Q: What does MACE-MPA-0 (machine-learned potential) give for an In-on-Sn substitution (In_Sn) (8-fold site) in orthorhombic Rh5Sn3 [Cmmm] (substituted fraction x = 1/12)?
A: The energy of substitution is 0.38 eV.

Task: estimate the DFT-PBEsol result for a neutral Al-on-Ga antisite (4-fold site) in Ba2AuGa3Al4 [P-4m2] (30-atom cell, from the pure elements).
Answer: E_form 0.24 eV

Task: estimate the DFT (LDA) result for an I-on-Se substitution (I_Se) (site 2 of 4) in 4Hc-TaSe2 (substituted fraction x = 1/24).
Answer: DOS near EF (about ±0.4 eV) 0.665 states/eV per atom

Q: What does rev-vdW-DF2 give for monoclinic CaNi2In2(110) [C2/m] (slab thickness = 11.1 Å)?
A: The work function Φ is 4.26 eV.

Task: estimate the PBEsol+DMFT result for the (110) surface of MnCu2Al Heusler alloy [Fm-3m] (4.1 Å film).
Answer: max. long-lived d moment (PM state) 3.736 μB and maximum instantaneous local moment of a d shell 3.829 μB

Task: estimate the DFT-PBEsol result for a (11-20) slab of GdCuO2 (about 7 Å thick, orientation given in the ordered crystal's axes, with gallium in place of the outermost gadolinium).
Answer: electron affinity χ 3.76 eV

Q: What does vdW-DF2 give for monoclinic ordered Hf0.25Zr0.25Ti0.5SSe [C2/m]?
A: The G_VRH is 18.52 GPa, the VRH Young's modulus is 46.34 GPa, the highest Γ-point phonon frequency of the simulation cell is 300.1 cm-1 and the VRH Poisson's ratio is 0.251.

Q: What does DFT-HSE06 give for Y4Si3GeO14 [P21]?
A: The ρ is 4.491 g/cm³, the mean nearest-neighbour (NN) spacing is 1.755 Å, the a is 6.657 Å, the lattice parameter b is 6.710 Å, the cell parameter along the c axis is 12.19 Å and the conventional-cell β is 90.09 deg.

When Au4Al (cubic) is measured, the density is 16.38 g/cm³ (X-ray density from lattice constant).
Task: estimate the DFT-r2SCAN result for orthorhombic Au4Al [Cmmm].
Answer: a 4.311 Å, lattice parameter b 9.797 Å, cell parameter along the c axis 4.284 Å, ρ 14.96 g/cm³, mean nearest-neighbour (NN) spacing 2.587 Å and minimum nearest-neighbour distance 2.581 Å

Task: estimate the DFT-r2SCAN result for monoclinic ordered Tl2Cd0.5Hg0.5Se2 [P2/m].
Answer: volume 31.1 Å³ per atom

Q: What does PET-OMat-S (machine-learned potential) give for monoclinic Hf2CuGe(100) [P21/m] (slab thickness = 9.9 Å)?
A: The specific surface energy is 1.59 J m⁻².

Q: What does SG4 give for the (11-20) surface of CsRb4I5 [R-3m] (7.8 Å film)?
A: The electron affinity χ is 1.63 eV.

Task: estimate the DFT-r2SCAN result for rhombohedral YMg15C16N32 [R-3m].
Answer: calculated widest band gap in the vicinity of the Fermi level 3.987 eV and calculated highest occupied to lowest unoccupied eigenvalue gap 0.000 eV

Task: estimate the DFT-PBEsol result for the (001) surface of YZn3 [Pnma] (5.0 Å film).
Answer: specific surface energy 1.35 J m⁻²

Task: estimate the DFT-PBEsol result for rhombohedral SrZnO2 [R-3m].
Answer: lowest optical phonon frequency at Γ (imaginary shown as negative) 117.5 cm-1, orientationally averaged electronic relative permittivity εr,∞ 3.461, long-wavelength index of refraction (isotropic average) 1.860 and birefringence n∥ − n⊥ relative to the optic axis 0.157

Task: estimate the DFT-HSE06 result for a neutral vacant Cu site (Va_Cu) (16-fold site) in cubic ScCu5 [F-43m] (48-atom supercell, Cu-rich conditions) (remark: doubtful: it includes the strain energy of another functional's geometry).
Answer: E_form 1.35 eV